[r2SCAN+rVV10] Pb2ZrNbO6 (R3m): heat of formation = -2.46 eV/atom
[r²SCAN] ordered Cu2GeSe0.5S0.5Te2 (Cm): heat of formation = -0.17 eV/atom
[PET-OMat-S (machine-learned potential)] ScSi2NbO8 (I-4m2): lowest zone-centre optic mode frequency (negative when imaginary) = 141.2 cm⁻¹, orientation-averaged phonon thermal conductivity at 300 K = 13.31 W m⁻¹ K⁻¹, lattice thermal conductivity κ⊥ (normal to c) at 300 K = 12.30 W m⁻¹ K⁻¹, c-axis κ_lat at 300 K = 15.33 W m⁻¹ K⁻¹, isotopically pure lattice thermal conductivity κ_pure at 300 K, averaged over x, y and z = 13.35 W m⁻¹ K⁻¹
[r²SCAN] ordered Mg0.5Hg0.25Zn0.25Te (Pmm2): lattice constant a = 4.527 Å, unit cell dimension b = 9.070 Å, unit-cell edge length c = 6.394 Å, density = 5.218 g/cc, average nearest-neighbour interatomic distance = 2.732 Å, min. Mg–1NN distance = 2.780 Å
[r²SCAN] Rh3Hg2Sb (P-3m1): heat of formation = -0.07 eV/atom
[AFQMC] strontium triarsenide (SrAs3) (C2/m): cohesive energy of the solid = 3.290 eV/atom
[r²SCAN] zirconium monosulfide (ZrS) (P-62m): heat of formation = -1.60 eV/atom
[r²SCAN] ScGeIO6 (P312) (remark: without LO-TO splitting): highest Γ-point phonon frequency = 654 cm⁻¹
[HSE] Ca3AlN3 (P4/mmm): DOS near EF (about ±0.2 eV) = 0.131 states/eV per atom
[r²SCAN] PbMg4SeTe4 (I4/mmm), at 6 GPa (remark: doubtful: two programs disagree under PBEsol): average ε∞ = 10.09, orientationally averaged refractive index in the long-wavelength limit = 3.177
[GGA-PBEsol] KCl2 (I4/mmm): lowest zone-centre optic mode frequency (negative when imaginary) = 33.18 cm⁻¹
[DFT-LDA] Si3C (P-3m1): atomic volume = 14.3 Å³/atom
[GGA-PBEsol] LiCa2AgBr6 (R3), +4.5% uniaxial strain along [1-100], other dimensions held (remark: without LO-TO splitting): highest Γ-point phonon frequency = 219 cm⁻¹
[HSE] ScAuO2 (P6_3/mmc): lattice constant a = 3.248 Å, density = 8.227 g/cc
[HSE] K2CdSiS4 (I-42m): atomic volume = 24.7 Å³/atom
[HSE] Mg3GeO (Pm-3m): isotropic shear modulus μ (Hill approximation) = 67.95 GPa, Hill-averaged Young's modulus = 161.3 GPa, elastic constant C11 = 176.4 GPa, elastic constant C12 = 40.79 GPa, elastic constant C44 = 68.06 GPa, νH = 0.187
[PBEsol on HSE06 bands+SOC] ScInGaN3 (P3m1), +1.5% uniaxial strain along [0001]: isotropically averaged electron mobility μe at 300 K = 288.8 cm²/(V s), μe along the stress axis at 300 K = 319.1 cm²/(V s), average μe perpendicular to the stress direction at T = 300 K = 273.6 cm²/(V s), μh (300 K, directional average) = 61.80 cm²/(V s), hole mobility along the stress direction at 300 K = 32.04 cm²/(V s), 300 K mobility of holes averaged over directions perpendicular to the stress = 76.69 cm²/(V s)
[GGA-PBEsol] HfTaCSb (P6_3mc): atomic volume = 16.2 Å³/atom
[r²SCAN] Li5CuO2Te (P4/mmm): theoretical Eg^dir = 1.885 eV
[HSEsol] NbMoPt6Zn4 (I4/mmm): atomic volume = 14.3 Å³/atom
[r²SCAN] BaCdIn3 (I-4m2), +1% uniaxial strain along [100]: unit-cell edge length c = 12.32 Å, density = 6.670 g/cc, average nearest-neighbour interatomic distance = 3.071 Å, min. Ba–1NN distance = 3.747 Å, d_max from Ba to its first coordination shell = 3.952 Å, average transverse strain = -0.245 %
[HSE06+D3] ordered YClI0.5Br1.5 (P1): maximum zone-centre vibrational frequency of the computational cell = 259.2 cm⁻¹, ΔH_mix relative to YClBr2 (C2/m) and YClI2 (C2/m) = 2.347 meV/atom
[GGA-PBEsol] chalcopyrite magnesium silicon arsenide: lowest zone-centre optic mode frequency (negative when imaginary) = 71.31 cm⁻¹
[GGA-PBEsol] TiNb2Al9 (Fmmm), at 5 GPa: lowest zone-centre optic mode frequency (negative when imaginary) = 131.6 cm⁻¹